Calculated properties

Crystal; Space group; Functional; Result
PdVTi; P4/nmm; r2SCAN; "avg. Bader charge (Ti) 1.23 e; avg. Bader charge (V) -0.22 e; avg. Bader charge (Pd) -1.01 e"
Nb₃HfC₄; Pm-3m; r2SCAN; "avg. Bader charge (Hf) 2.03 e; avg. Bader charge (Nb) 1.85 e; avg. Bader charge (C) -1.90 e"
LiLaAmSbO6; P-1; r2SCAN; "avg. Bader charge (Li) 0.91 e; avg. Bader charge (La) 2.17 e; avg. Bader charge (Am) 2.11 e; avg. Bader charge (Sb) 3.00 e; avg. Bader charge (O) -1.37 e"
ZrGd₄O₄Se₄; C2/m; r2SCAN; "avg. Bader charge (Gd) 2.05 e; avg. Bader charge (Zr) 2.26 e; avg. Bader charge (O) -1.36 e; avg. Bader charge (Se) -1.25 e"
Zn₃RuSc₄; P4/mmm; r2SCAN; "avg. Bader charge (Sc) 1.47 e; avg. Bader charge (Ru) -1.85 e; avg. Bader charge (Zn) -1.34 e"
GaCoGe; F-43m; r2SCAN; "avg. Bader charge (Co) -0.48 e; avg. Bader charge (Ga) 0.46 e; avg. Bader charge (Ge) 0.02 e"
La2O2Se; P63/mmc; r2SCAN; "avg. Bader charge (La) 2.03 e; avg. Bader charge (O) -1.37 e; avg. Bader charge (Se) -1.31 e"
Cu₅PdSc₆; Cmmm; r2SCAN; "avg. Bader charge (Sc) 1.51 e; avg. Bader charge (Pd) -1.85 e; avg. Bader charge (Cu) -1.44 e"
Al₂Pd₂Mg; P4/mbm; r2SCAN; "avg. Bader charge (Mg) 1.57 e; avg. Bader charge (Pd) -2.29 e; avg. Bader charge (Al) 1.50 e"
Ir₄MgLa₂As₃; P-4m2; r2SCAN; "avg. Bader charge (La) 1.60 e; avg. Bader charge (Mg) 1.58 e; avg. Bader charge (Ir) -1.01 e; avg. Bader charge (As) -0.24 e"
CoFeYSi₂; I-4m2; r2SCAN; "avg. Bader charge (Y) 1.73 e; avg. Bader charge (Fe) -0.50 e; avg. Bader charge (Co) -0.68 e; avg. Bader charge (Si) -0.28 e"
Pd₆ZrCa; P4/mmm; r2SCAN; "avg. Bader charge (Ca) 1.33 e; avg. Bader charge (Zr) 1.83 e; avg. Bader charge (Pd) -0.53 e"
Zn₅Ni₆Ti; P2/m; r2SCAN; "avg. Bader charge (Ti) 1.39 e; avg. Bader charge (Ni) -0.38 e; avg. Bader charge (Zn) 0.18 e"
C₁₆H₁₉NO₃S; P2₁; r2SCAN+rVV10; "avg. Bader charge (C) 0.08 e; avg. Bader charge (H) 0.05 e; avg. Bader charge (O) -1.33 e; avg. Bader charge (N) -1.38 e; avg. Bader charge (S) 3.19 e"
Ba4Fe2S4I5; I4/m; r2SCAN+rVV10; "avg. Bader charge (Ba) 1.52 e; avg. Bader charge (Fe) 0.98 e; avg. Bader charge (S) -1.07 e; avg. Bader charge (I) -0.75 e"
PuCe₂La₃N₆; C2/m; r2SCAN; "avg. Bader charge (La) 1.67 e; avg. Bader charge (Ce) 1.85 e; avg. Bader charge (Pu) 1.86 e; avg. Bader charge (N) -1.76 e"